Calculated properties

Within r2SCAN, the Ni$_{2}$Zr$_{3}$Ge$_{4}$ (010) surface (space group C2/m) (6.0 Å thick) is found to have a N(E) within ~0.2 eV of E$_{F}$ of 0.625 states/eV per atom.
Au$_{9}$In$_{3}$BiSb$_{2}$ (space group R3) was studied in WC, where its N(E) within ~0.4 eV of E$_{F}$ equals 0.325 states/eV per atom.
Within LDA, In substituting for Ge in Ti5GeSb2 (space group C2/c) (1 in 4) is found to have a N(E) within ~0.4 eV of E$_{F}$ of 0.944 states/eV per atom.
Within HLE17, P incorporated on the C sublattice in BaCF (space group C2/m) (1/8 substitution) is found to have a net spin magnetization integrated over the cell of 1 μ_B and a highest spin magnetic moment among all atomic sites of 0.311 μ_B.
Ta5Fe (space group P4/mmm) was studied in SevenNet-l3i5 (machine-learned potential), where its stiffness matrix element C44 equals 29.23 GPa, its Poisson's ratio (Voigt–Reuss–Hill average) equals 0.435, its longitudinal sound velocity v$_{l}$ (polycrystalline) equals 4.079 km/s, its speed of sound (shear waves, polycrystal) equals 1.387 km/s and its Debye temperature (elastic) equals 182.8 K.
Within r2SCAN+SOC, the VIr$_{8}$ (110) surface (space group I4/mmm) (11.4 Å thick) is found to have a WF of 5.33 eV.
A neutral Y vacancy (site 2 of 3) in Y$_{5}$Ir$_{2}$Pb (space group Fmmm) (32-atom cell, μ$_{i}$ = μ$_{i}$(pure element)) was studied in r2SCAN+SOC (remark: doubtful: it includes the strain energy of another functional's geometry), where its defect formation enthalpy ΔH$_{f}$ equals 2.49 eV.
the Mn$_{2}$Ag$_{2}$AlS$_{6}$ (110) surface (space group C2/m) (9.7 Å thick) was studied in MACE-MPA-0 (machine-learned potential), where its surface energy σ equals 0.49 J/m².
RbNa$_{2}$AsCl$_{6}$ (space group R-3) was studied in MS-B86bl, where its computed band gap E$_{g}$ equals 4.00 eV.
A neutral B interstitial in La3Rh9B2Ge (space group P-3m1) (30-atom cell) was studied in r2SCAN, where its N(E) within ~0.4 eV of E$_{F}$ equals 0.333 states/eV per atom.
When bulk HfO2 (phase not stated) is measured, the band gap is 5.9 eV. the tetragonal HfO$_{2}$ (101) surface (8.8 Å thick) was studied in HISS+SOC, where its computed band gap E$_{g}$ equals 6.78 eV.
Na substituting for Li in LiThNSe (space group R-3m) (1 in 8) was studied in r2SCAN, where its cell parameter a equals 4.090 Å, its unit-cell parameter c equals 32.18 Å, its mean distance between the dopant and its 7 nearest neighbours equals 2.797 Å and its per-atom volume change ΔV/V$_{0}$ equals 1.625 %.
Ta4GaB (space group P4/mcc) was studied in SOGGA, where its N(E) within ~0.4 eV of E$_{F}$ equals 0.479 states/eV per atom.
Within r2SCAN, Au$_{6}$CuIn$_{2}$ (space group P4$_{2}$/mnm) is found to have a cell parameter a of 8.887 Å, a unit-cell parameter c of 4.021 Å, a density ρ of 15.42 g cm⁻³, an average nearest-neighbor distance of 2.832 Å and a min. internuclear distance of 2.743 Å.
the Co$_{4}$PdNi (010) surface (space group Amm2) (6.4 Å thick) was studied in HSE06, where its computed band gap E$_{g}$ equals 0.00 eV.
Within r2SCAN0, Ti incorporated on the Hg sublattice in stannite Cu$_{2}$HgSiTe$_{4}$ (1/4 substitution) (remark: doubtful) is found to have a computed maximum gap around the Fermi energy of 1.698 eV.